First-principles data

DFT-LDA predicts that CaSF (C2/m) has a formation energy from the elements of -2.98 eV atom⁻¹.

rev-vdW-DF2 gives BaAuAl2Ge (I4mm, no. 107) (remark: doubtful: it includes the strain energy of another functional's geometry) a formation energy from the elements of -0.60 eV atom⁻¹.

AM05 predicts that ScHfZn4 (P4/mmm, no. 123) has a formation energy from the elements of -0.21 eV atom⁻¹.

HSE06 hybrid DFT predicts that MgLu3O (Pm-3m) (remark: doubtful: it includes the strain energy of another functional's geometry) has a formation energy from the elements of -1.14 eV atom⁻¹.

r2SCAN meta-GGA predicts that PbSbO2Br (I4mm, no. 107) has a formation energy from the elements of -1.36 eV atom⁻¹.

vdW-DF-cx gives WSn3S5Se3 (Pm, no. 6) (remark: doubtful: it includes the strain energy of another functional's geometry) a formation energy from the elements of -0.43 eV atom⁻¹.

r2SCAN meta-GGA predicts that Hf2Nb2CN3 (Pmmm, no. 47) has a formation energy from the elements of -1.48 eV atom⁻¹.

r2SCAN+rVV10 predicts that Na2Mg2SbBi (P4mm, no. 99) (remark: doubtful: it includes the strain energy of another functional's geometry) has a formation energy from the elements of -0.57 eV atom⁻¹.

HSE06 hybrid DFT predicts that TaTiWMo (P4mm, no. 99) has a formation energy from the elements of 0.00 eV atom⁻¹.

SevenNet-l3i5+D3(BJ) (machine-learned potential) gives HfP2O6F2 (P-3m1, no. 164) a formation energy from the elements of -2.81 eV atom⁻¹.

WC predicts that AgAuICl (Cm, no. 8) has a formation energy from the elements of -0.20 eV atom⁻¹.

r2SCAN+rVV10 predicts that LiMgTlO3 (Imm2, no. 44) (remark: doubtful: it includes the strain energy of another functional's geometry) has a formation energy from the elements of -1.88 eV atom⁻¹.